{"compound": "chalcopyrite ZnGeAs2", "method": "HSE06", "calculated band gap [eV]": 1.0, "observed": "band gap = 1.15 eV (chalcopyrite, at Γ)"}
{"compound": "YOS", "space_group": "P-3m1", "method": "HSE06", "calculated band gap [eV]": 1.8}